ilmenite-type MgSnO3, (0001)-plane biaxial strain: -1.5% by PBEsol → strain component in the direction normal to (0001) 1.124 %